Compound  Space group  Functional  Remark  Formation energy referenced to the I4/mmm phases of Li2PdH2 and Ag2PdH2 [meV atom⁻¹]
Pd2AgLi3H4  Amm2, #38  DFT-PBEsol  doubtful: it includes the strain energy of another functional's geometry  -14.22